First-principles data

According to hybrid DFT (HSE06), ordered Ta$_{1.5}$Nb$_{1.5}$S$_{4}$ (Pm) has a calculated band gap of 0.00 eV.
At the r2SCAN+SOC level, CaLa$_{2}$Ru (C2/m) (remark: doubtful: it includes the strain energy of another functional's geometry) shows a formation energy of -0.21 eV/atom.